First-principles data

Q: What does TASK give for a missing O atom near the SiO2-on-Si3N4 interface (distance to interface 2 = 0.2 Å, in a-SiO2, Si coordination number 2) (remark: one site in one model; a metastable level in HSE06; the defect moves or rebonds away from this site; the same calculation in HSE06 missed its lab check)?
A: The (+2/+1) charge transition level above the a-Si3N4 VBM is 0.13 eV.